DFT results

Within r²SCAN+rVV10, Cs2CrNp2S6 in C2/m is found to have a Vzz at the Cr nucleus of -0.90 ×10²¹ V/m² and a ηQ(Cr) of 0.42. Within DFT-r2SCAN, rhombohedral yttrium iridium aluminum germanide (YIrAl₄Ge₂) in R3̄m, No. 166 is found to have a Vzz at the Ir nucleus of -25.6 ×10²¹ V/m², a ηQ(Ir) of 0.00, an abs(CQ) for Ir of 504 MHz and a maximum iridium nuclear quadrupole resonance (NQR) frequency of 252 MHz. orthorhombic AuICl₂ in Pnma, No. 62 was studied in r²SCAN+rVV10, where its Vzz at the Au nucleus equals -18.3 ×10²¹ V/m², its ηQ(Au) equals 0.38, its abs(CQ) for Au equals 242 MHz and its maximum gold nuclear quadrupole resonance (NQR) frequency equals 124 MHz. Within DFT-r2SCAN, VIr in Cmmm is found to have a Vzz at the Ir nucleus of 7.16 ×10²¹ V/m², a ηQ(Ir) of 0.77, an abs(CQ) for Ir of 141 MHz and a maximum iridium nuclear quadrupole resonance (NQR) frequency of 77.3 MHz. orthorhombic Ca₄Ag₃Au intermetallic in Pmm2, No. 25 was studied in DFT-r2SCAN, where its Vzz at the Au nucleus equals 12.2 ×10²¹ V/m², its ηQ(Au) equals 0.73, its abs(CQ) for Au equals 161 MHz and its maximum gold nuclear quadrupole resonance (NQR) frequency equals 87.6 MHz. Within DFT-r2SCAN, tetragonal calcium platinum germanide (Ca₅Pt₂Ge) in I4/mcm, No. 140 is found to have a Vzz at the Pt nucleus of -19.8 ×10²¹ V/m² and a ηQ(Pt) of 0.17. monoclinic La₃AsPO in P2₁/m, No. 11 was studied in r²SCAN+rVV10, where its Vzz at the O nucleus equals -0.28 ×10²¹ V/m², its ηQ(O) equals 0.52, its abs(CQ) for O equals 0.171 MHz and its maximum oxygen nuclear quadrupole resonance (NQR) frequency equals 0.049 MHz. Within DFT-r2SCAN, orthorhombic RhPdPt₄ intermetallic in Fddd, No. 70 is found to have a Vzz at the Rh nucleus of -1.17 ×10²¹ V/m² and a ηQ(Pd) of 0.05.